formula	symmetry	system	theory	remark	result
B-Nb<sub>2</sub>O<sub>5</sub>	C2/c, #15	F replacing O, on the 8f site with 2 Nb neighbours at a mean 1.94 Å	HSE06 hybrid DFT	this method missed its lab check on levels	E<sub>ZPL</sub> (hole capture, initial charge 0) 3.80 eV; Franck–Condon shift for hole capture at charge 0 0.85 eV; mean energy of the phonons coupled to hole capture by a centre of charge 0 89 meV; lower bound on the HR factor for hole capture at charge 0 9.6; classical nonradiative hole-trapping barrier (defect charge 0 before capture) 2.53 eV; vertical emission energy for radiative hole capture by the 0 state 2.94 eV
pseudomorphic Nb/Ir(100)	-	-	rev-vdW-DF2	the same calculation in r2SCAN+rVV10 missed its lab check on wetting	ΔE per atom for adding monolayer 1 from unstrained bulk metal (< 0 for wetting) -0.53 eV; formation energy per atom of monolayer 2 relative to the unstrained bulk metal -0.13 eV; formation energy per atom of monolayer 3 relative to the unstrained bulk metal 0.20 eV; first-monolayer wetting energy per unit area relative to the bulk metal (negative = wetting) -1.15 J/m^2; energy per atom to bury the first monolayer beneath the top substrate layer -0.78 eV
CoSi<sub>2</sub>(111) (bare, Si-Co-Si termination)	-	O atom (in CO; bonded to C) of reacted W(CO)6 (split into C5O5W (on Co and Si) and CO (on Co)), coverage 0.91 per nm²	PBEsol ΔSCF on r2SCAN+rVV10 geometries	its lab check passed, but had no case like this; other products may be lower	binding energy of the O 1s photoemission line (zero at the Fermi level, calibrated using one measured line) 532.02 eV
180° ferroelectric domain wall parallel to (010) in the polar orthorhombic (Pca2_1) phase of ZrO<sub>2</sub>	-	with the tetragonal pattern reversed and the polar layers shifted by half a cell, at -2% biaxial strain across the polar axis	r2SCAN meta-GGA	not checked against measurements; the wall didn't survive in r2SCAN+rVV10; the cell's two walls differ	domain wall energy 266.7 mJ/m²; barrier to translate the whole wall by one step with each O remaining in its original cation tetrahedron 298.7 mJ/m²
gas-phase reaction SiCl3(CH2CH2CH3) + Si(OH)(CH3)(OSiH3)2 → Si(CH3)(OSiH3)2(OSiCl2(CH2CH2CH3)) + HCl	-	second reactant: a molecular model of a silanol beside a methyl; surface modeled: a low-k organosilicate	r2SCAN-D4//ωB97X-D3(BJ)	not checked against measurements	reaction enthalpy ΔH<sub>r</sub> (298 K) -43.3 kJ/mol
the gas-phase dissociation Ta(NtBu)Cl → Ta(NtBu) + Cl	-	-	B2GP-PLYP-D3(BJ)//ωB97X-D3(BJ)	not checked against measurements	bond cleavage energy at 0 K 4.51 eV
amorphous phase of TiO<sub>2</sub>	-	reaction Ti-O + HF → Ti-F + H-O of one molecule with one Ti-O bond, at one 2.17 Å bond picked as typical, with the attacked Ti bonded to 6 O, and the leaving O to 3 Ti at angles of 102° and 112° to the bond	r2SCAN on r2SCAN+rVV10 geometries	the same calculation in r2SCAN+rVV10 missed its lab check on reaction energies; a learned potential made the glass; other bonds change too; the search is unsure in glasses with a metal; the molecule splits at another bond first; the attacked bond doesn't fully break	reaction energy relative to the gas-phase molecule and the pristine glass (negative = exothermic) 0.22 eV
the reaction CH3CH2C* → CH3CHC* + H* on Si-terminated TiSi(210) (axes b < c < a)	-	-	optB88-vdW//rev-vdW-DF2	not checked against measurements	surface reaction energy ΔE, each adsorbate in its own cell 0.25 eV